Simulation summary

* a single Cu adatom at an A step (with a square microfacet), with Co in every second site of its edge, of Cu(111): transition-state theory on PBEsol (remark: the same calculation in r2SCAN+rVV10 missed its lab check on barriers; the added element's arrangement is assumed) rate per path of descending the step by a hop (25 °C) 750 s⁻¹, rate per path of descending the step by a hop (100 °C) 59000 s⁻¹, rate per path of descending the step by a hop (250 °C) 8.7e+06 s⁻¹, rate per path of descending the step by a hop (400 °C) 1.4e+08 s⁻¹